DFT (r2SCAN) gives Cd5(BO3)3F (Cm) (remark: signs depend on the cell's orientation) a piezoelectric strain coefficient (d11) of 1.4 pC/N, a piezoelectric strain coefficient (d12) of 5.3 pC/N, a piezoelectric strain coefficient (d13) of -3.4 pC/N, a piezoelectric strain coefficient (d15) of 0.1 pC/N, a piezoelectric strain coefficient (d24) of 10.4 pC/N and a piezoelectric strain coefficient (d26) of 18.6 pC/N. DFT (r2SCAN) gives Cu2Ga2Se3S (C2) (remark: signs depend on the cell's orientation) a piezoelectric strain coefficient (d34) of 0.4 pC/N and a piezoelectric strain coefficient (d36) of -0.1 pC/N. DFT (r2SCAN) gives P2Se2O9 (Cc) (remark: signs depend on the cell's orientation) a piezoelectric strain coefficient (d11) of -5.0 pC/N, a piezoelectric strain coefficient (d12) of 14.0 pC/N, a piezoelectric strain coefficient (d13) of -3.3 pC/N, a piezoelectric strain coefficient (d15) of -15.7 pC/N, a piezoelectric strain coefficient (d24) of -1.9 pC/N and a piezoelectric strain coefficient (d26) of -7.6 pC/N. DFT (r2SCAN) gives AlNbO4 (Pnc2) (remark: signs depend on the cell's orientation) a piezoelectric strain coefficient (d15) of -22.2 pC/N, a piezoelectric strain coefficient (d24) of 21.9 pC/N, a piezoelectric strain coefficient (d31) of -0.7 pC/N, a piezoelectric strain coefficient (d32) of 2.8 pC/N and a piezoelectric strain coefficient (d33) of -3.2 pC/N. r2SCAN+rVV10 and r2SCAN predicts that CsHgBr3 (P3_121) (remark: signs depend on the cell's orientation) has a piezoelectric strain coefficient (d11) of -8.9 pC/N and a piezoelectric strain coefficient (d14) of 10.2 pC/N. DFT (r2SCAN) predicts that CdZnSi2P4 (I-4) (remark: signs depend on the cell's orientation) has a piezoelectric strain coefficient (d14) of 1.1 pC/N, a piezoelectric strain coefficient (d15) of 0.2 pC/N, a piezoelectric strain coefficient (d31) of 0.0 pC/N and a piezoelectric strain coefficient (d36) of -1.1 pC/N. r2SCAN+rVV10 and r2SCAN predicts that defect chalcopyrite ZnIn2Se4 (remark: signs depend on the cell's orientation) has a piezoelectric strain coefficient (d14) of -6.7 pC/N, a piezoelectric strain coefficient (d15) of 2.3 pC/N, a piezoelectric strain coefficient (d31) of 1.8 pC/N and a piezoelectric strain coefficient (d36) of -7.8 pC/N. DFT (r2SCAN) gives ordered ZnSe0.875S0.125 (F-43m) (remark: signs depend on the cell's orientation) a piezoelectric strain coefficient (d14) of -0.3 pC/N. DFT (r2SCAN) gives KHC4O4Cl2 (P1) (remark: signs depend on the cell's orientation) a piezoelectric strain coefficient (d21) of -1.1 pC/N, a piezoelectric strain coefficient (d22) of -0.5 pC/N, a piezoelectric strain coefficient (d23) of 3.2 pC/N, a piezoelectric strain coefficient (d24) of 0.2 pC/N, a piezoelectric strain coefficient (d25) of -1.8 pC/N and a piezoelectric strain coefficient (d26) of 3.2 pC/N. r2SCAN and PBEsol+U predicts that SrCaFe2As2F2 (P4mm) (remark: signs depend on the cell's orientation) has a piezoelectric strain coefficient (d15) of -4.2 pC/N, a piezoelectric strain coefficient (d31) of -0.5 pC/N and a piezoelectric strain coefficient (d33) of 0.4 pC/N. DFT (r2SCAN) gives SrAu2F8 (I422) (remark: signs depend on the cell's orientation) a piezoelectric strain coefficient (d14) of 0.9 pC/N. r2SCAN and HSE06 predicts that SrLaMgRuO6 (Pc) (remark: signs depend on the cell's orientation) has a piezoelectric strain coefficient (d31) of -1.1 pC/N, a piezoelectric strain coefficient (d32) of 1.3 pC/N, a piezoelectric strain coefficient (d33) of 0.2 pC/N and a piezoelectric strain coefficient (d35) of -1.3 pC/N.